Computed values

gas-phase dissociation SiHEt⁺ → SiH⁺ + C2H5 | ωB97M-V//ωB97X-D3(BJ) (remark: not checked against measurements) | dissociation energy (T = 0 K): 2.67 eV
gas-phase dissociation InMe3(OH2)⁺ → InMe3⁺ + H2O | ωB97M-V//ωB97X-D3(BJ) (remark: not checked against measurements) | dissociation energy (T = 0 K): 0.92 eV
the gas-phase dissociation ReO2H⁻ → ReO2 + H⁻ | ωB97M-V//ωB97X-D3(BJ) (remark: not checked against measurements) | dissociation energy (T = 0 K): 5.16 eV
the gas-phase dissociation MgH(OMe)⁻ → Mg(OMe)⁻ + H | ωB97M-V//ωB97X-D3(BJ) (remark: not checked against measurements) | dissociation energy (T = 0 K): 1.90 eV